Crystal	Space group	System	Theory	Remark	Result
hexagonal AlSc₂N	P6₃/mmc	carbon-for-nitrogen substitution, 12.5% C	PBEsol	-	density of states within about 0.4 eV of the Fermi level 0.600 states/eV per atom
Co2PtNi9	P4/mmm	Cu substituting for Ni (site 1 of 4), 5.56% Cu	LDA	-	density of states within about 0.4 eV of the Fermi level 1.447 states/eV per atom; spin polarisation near the Fermi level -55.81 %; net spin moment of the cell 17.08 μB; largest spin moment on one atom 1.696 μB
ScCuHfS4	Imma	As substituting for S (next to 1 Cu, 1 Hf and 2 Sc), 1 in 16	rVV10	doubtful: it includes the strain energy of another functional's geometry	substitution energy 2.8 eV
HgGeO3	R-3c	-	PBEsol+D3	-	computed band gap 0.0 eV
cubic Al₅ZnS₈	F4̄3m	phosphorus-for-sulfur substitution (next to 3 Al and 1 Zn), 1 in 32	r2SCAN+SOC	-	density of states within about 0.4 eV of the Fermi level 0.142 states/eV per atom
tetragonal Sn₂BeMgP₄	I4̄	-	PBEsol	-	formation energy -0.2 eV/atom
monoclinic Cu₅Pd₇	C2/m	-	r2SCAN+SOC	-	density of states within about 0.4 eV of the Fermi level 0.977 states/eV per atom
Mn5Si3-type Ti₅Si₃	-	carbon-for-silicon substitution, 8.33% C	optPBE-vdW	-	density of states within about 0.4 eV of the Fermi level 0.757 states/eV per atom
cubic Ca₂NH(001) slab	Fd3̄m	12.5 Å film	LDA	doubtful: it includes the strain energy of another functional's geometry	surface energy 0.8 J/m2
monoclinic CrSc₂F₈(110) slab	C2/m	15.3 Å film	HSE06	-	net magnetic moment 0.4 μB/atom
tetragonal MoCs₂OF₅(100) slab	I4mm	12.9 Å film	HSEsol	-	net magnetic moment 0.1 μB/atom
ScNbB3	Cmcm	neutral Nb vacancy, 50-atom cell, from the pure elements	PBEsol	-	formation energy 5.5 eV